Compound  System  Functional  Remark  Average minority-spin Mn d-level energy in the conduction band above the valence-band edge [eV]  Bottom of the minority-spin Mn d level in the conduction band above the valence band edge [eV]  top of the spin-minority Mn d states lying in the conduction band relative to the valence band maximum [eV]  Electron filling of the minority-spin manganese d level within the conduction band [%]  Fraction of the minority-spin Mn d conduction-band state localized on Mn [%]
manganese-doped germanium (Fd-3m) with a substitutional dopant concentration of 6.8×10²⁰ cm⁻³ (1.56 at.%)  regularly spaced neutral dopants, constrained to the pristine r2SCAN cell, no SO coupling, CBM assigned to the L point  HSE06 on r2SCAN geometries  not checked against measurements; its carriers are neither clearly free nor bound; the valence band edge is ill-defined  3.10  3.10  3.10  0.0  25